DFT results

Q: What does rev-vdW-DF2 give for the reaction Si2Cl6* → SiCl2SiCl3* + Cl* on Si-terminated tetragonal MoSi2(112) precovered with 3.0 (Cp) per nm² (supercell area of 1.65 nm²) (remark: the layer rearranges into a higher form than its reference, and a lower one may exist; the search may have missed a lower arrangement of the layer)?
A: The Si–Cl distance in the transition state, breaking bond is 2.70 Å, the magnitude of the imaginary frequency at the transition state in the rigid-slab approximation is 57 1/cm, the net atomic Bader charges summed over the adsorbate in the transition state is -0.80 e and the ZPE correction to E_a,fwd is -0.05 eV.

Task: estimate the transition-state theory on HSE06-D3(BJ)//r2SCAN+rVV10 result for the reaction H2(g) + C2H5* → H* + C2H6(g) (exchange with a surface group; the molecule's H atom bonds to the surface group's C atom, and the rest of the molecule stays on the surface) at a surface In atom on InN (11-20) surface, otherwise clean (H on an adjacent N, 1.40 nm² surface cell) (remark: not checked against measurements).
Answer: log₁₀ of the rate of crossing the barrier from the gas, per free site, in s⁻¹, at p = 1 Torr and T = 400 °C -6.9, log₁₀ of the rate of crossing the barrier from the gas, per free site, in s⁻¹, at p = 1 Torr and T = 550 °C -5.1 and log₁₀ of the rate of crossing the barrier from the gas, per free site, in s⁻¹, at p = 1 Torr and T = 700 °C -3.7